Calculated properties

compound	space group	case	method	remark	quadrupole coupling constant C_Q(²⁷Al) [MHz]	spin-up minus spin-down electron count in the atom's Voronoi cell [electrons]
wurtzite aluminum nitride	-	complex formed by magnesium at the aluminum position and carbon at the nitrogen position, charge +1, spin 1/2, about C1 symmetry, nucleus: Al with 4 N at 1.87 to 1.99 Å, 3.0 Å from the atom with the most spin	r²SCAN on HSE06 geometries	this charge is never the stable one	8.79	0.011
theta-Al2O3	C2/m	Mg on Al's site next to N on O's site, charge +1, spin 1/2, on the O site with 3 Al at a mean 1.83 Å and the Al site with 6 O at a mean 1.93 Å, about C1 symmetry, nucleus: Al with 3 O at 1.72 to 1.76 Å and 1 N at 1.91 Å, 1.91 Å from the atom with the most spin	DD-PBE0 on HSE06 geometries	-	9.21	0.002